DFT results

monoclinic Ga2AlP3 (Cm, No. 8), +2% (010) biaxial strain by r2SCAN → maximum distance from Al to its first-shell neighbors 2.412 Å, lattice strain Δd/d0 of the (010) planes -0.997 %
trigonal Mo2Ru3 (P3m1, No. 156) by PET-OMAD-S (machine-learned potential) → V/N 14 Å3/atom